Simulation summary

Si2N2O (110) grown on AlP (110); r2SCAN+rVV10; work of separation W_sep: 1.35 J m-2; closest atomic contact across the interface: 1.84 Å; interfacial dipole energy: 0.35 eV
R-3 CrBr3(0001) on P63/mmc WS2(0001); r2SCAN+rVV10; work of separation W_sep: 0.26 J m-2; closest atomic contact across the interface: 3.54 Å; interfacial dipole energy: -0.03 eV